First-principles data

r2SCAN run on SnP4O12 (C2/c) finished: O 2p PDOS per atom integrated over occupied states = 5.0, mean energy of the filled oxygen 2p states measured from the valence band edge = -3.24 eV
r2SCAN+rVV10 run on RbIrHCl6 (Pm) finished: m*_DOS (electrons) = 4.5 m_e, effective density of states at the conduction band edge at 300 K = 2.4e+20 cm⁻³, energy offset of the next same-spin conduction band = 2.06 eV, m_h* = 3.1 m_e, hole density-of-states effective mass = 3.9 m_e, valence-band effective DOS at 300 K = 1.9e+20 cm⁻³